Simulation summary

| Formula | Case | Theory | Remark | Result |
|---|---|---|---|---|
| In in place of one Cu atom 1.8 Å below the Cu(100) surface | - | r2SCAN+rVV10 on rescaled rev-vdW-DF2 geometries | the same calculation in rev-vdW-DF2 missed its lab check on pure metals | substitution energy (In taken from gaseous InH3 minus 3/2 H2, Cu returned to solid Cu) -1.56 eV; segregation energy (from the like site 5.4 Å deep, negative if this site is favored) 0.14 eV |
| stepped Ru(10-15) slab with one Zn-for-Ru substitution in its topmost atomic plane | - | rev-vdW-DF2 | this method missed its lab check on pure metals | substitution energy (Zn taken from solid Zn, Ru returned to solid Ru) -1.20 eV; segregation energy (from the like site 3.9 Å deep, negative if this site is favored) -1.63 eV |
| substitutional Cu at a lattice site 2.3 Å below the stepped Mo(321) surface | - | rev-vdW-DF2 | this method missed its lab check on pure metals | substitution energy (Cu taken from solid Cu, Mo returned to solid Mo) 1.21 eV; segregation energy (from the like site 4.0 Å deep, negative if this site is favored) 0.13 eV |
| W(100) with one top-layer W atom replaced by Hf | - | RPBE on rescaled rev-vdW-DF2 geometries | the same calculation in rev-vdW-DF2 missed its lab check on pure metals | substitution energy (Hf taken from solid Hf, W returned to solid W) -1.41 eV; segregation energy (from the like site 4.6 Å deep, negative if this site is favored) -1.65 eV |
| W in place of one Ni atom 0.5 Å below the Ni/Si-terminated NiSi(111) surface | axes b < a < c | r2SCAN+rVV10 on rescaled rev-vdW-DF2 geometries | the same calculation in rev-vdW-DF2 missed its lab check on pure metals | substitution energy (W taken from solid W, Ni returned to ferromagnetic solid Ni) 2.30 eV; segregation energy (from the like site 4.0 Å deep, negative if this site is favored) 0.27 eV |
| I substituting for one Co atom in the top layer of Co/Si-terminated CoSi<sub>2</sub>(110) | I shifts off the site during geometry optimization | rev-vdW-DF2 | this method missed its lab check on pure metals | substitution energy (I taken from gaseous HI minus ½ H2, Co returned to ferromagnetic solid Co) -0.22 eV; segregation energy (from the like site 3.8 Å deep, negative if this site is favored) -5.03 eV |
| Cu in place of one Si atom 2.7 Å below the Si-terminated hexagonal MoSi2(10-11) surface | - | RPBE on rescaled rev-vdW-DF2 geometries | the same calculation in rev-vdW-DF2 missed its lab check on pure metals | substitution energy (Cu taken from solid Cu, Si returned to solid Si) 1.02 eV; segregation energy (from the like site 4.5 Å deep, negative if this site is favored) -0.12 eV |
| Ir substituting for one Si atom at a depth of 4.4 Å in Si-terminated C54 TiSi<sub>2</sub>(111) | crystal axes a, b, c in order of increasing length | RPBE on rescaled rev-vdW-DF2 geometries | the same calculation in rev-vdW-DF2 missed its lab check on pure metals; the clean surface is partly reconstructed | substitution energy (Ir taken from solid Ir, Si returned to solid Si) 0.44 eV |